First-principles data

* hexagonal TiCu intermetallic (P-6m2), -1.6% biaxial strain parallel to (0001): PBEsol density of electronic states g(E) within roughly 0.2 eV on either side of the Fermi level 0.985 states/eV per atom, average Fermi velocity 3.153 10⁵ m/s, ⟨σ<sub>∥</sub>⟩ (tension positive) -3.856 GPa
* rhombohedral hafnium titanium niobium nitride (Hf<sub>2</sub>TiNbN<sub>4</sub>) (R3m): PBEsol density of electronic states g(E) within roughly 0.2 eV on either side of the Fermi level 0.370 states/eV per atom
* hexagonal WRh intermetallic (P-6m2): SevenNet-0 (machine-learned potential) E<sub>f</sub> -0.22 eV per atom
* trigonal bismuth selenide (Bi<sub>2</sub>Se) (P-3m1): PBE+D3 (remark: doubtful) density of electronic states g(E) within roughly 0.4 eV on either side of the Fermi level 0.496 states/eV per atom